Task: estimate the HSE06 result for the (010) surface of AgGaTe2 (P21/c) (12.2 Å film).
Answer: surface energy per unit area 0.2 J/m²

Task: estimate the r2SCAN result for the (11-20) surface plane of CaLa2Ir (R-3m) (film 6.2 angstroms in thickness).
Answer: surface energy per unit area 0.8 J/m²

Task: estimate the HSE06 result for the (110) surface plane of CoPd2Al3 (P4/mmm) (film 6.2 angstroms in thickness) (remark: doubtful: it includes the strain energy of another functional's geometry).
Answer: surface energy per unit area 1.5 J/m²

Q: What does PBEsol give for the (110) surface plane of Mn8Si (I4/mmm) (film 15.6 angstroms in thickness) (remark: doubtful)?
A: The surface energy per unit area is 3.3 J/m².